{"formula": "Ni3AuBi8", "sg": "R-3", "case": "(0001) surface, 11.2 Å film", "xc": "DFT (PBEsol)", "remark": "doubtful: the cells may differ in a second way, such as a distortion that only some of them made, so their differences needn't come from the stated change", "mean density of states in a window of roughly ±0.2 eV centred on E_F [states/eV per atom]": 0.640}
{"formula": "RuGaO4", "case": "(001) film, about 8 Å thick ({101} on the underlying tetragonal axes)", "xc": "DFT (PBEsol)", "mean density of states in a window of roughly ±0.2 eV centred on E_F [states/eV per atom]": 0.491, "spin polarization ratio near the Fermi energy [%]": -15.95, "largest on-site spin moment [Bohr magnetons]": 0.585}
{"formula": "HfTiMo2N4", "sg": "C2/m", "case": "(010) surface, 4.3 Å film", "xc": "DFT-LDA", "mean density of states in a window of roughly ±0.2 eV centred on E_F [states/eV per atom]": 0.652}
{"formula": "Hf3CoGe2 (100) surface", "sg": "Pnma", "case": "t_film = 5.3 Å", "xc": "DFT (PBEsol)", "mean density of states in a window of roughly ±0.2 eV centred on E_F [states/eV per atom]": 0.918}